| formula | case | method | average Sc–O(hydroxide) bond length [Å] | average scandium–water bond length [Å] | avg. no. of H-bonds donated to outer H₂O | mean number of H-bonds accepted by the solute from the outer waters |
|---|---|---|---|---|---|---|
| [Sc(OH)(H2O)5]²⁺(aq) | S = 0 state in an octahedral environment | B3LYP-D4/C-PCM with 12 explicit outer waters | 1.974 | 2.173 | 10 | 2.5 |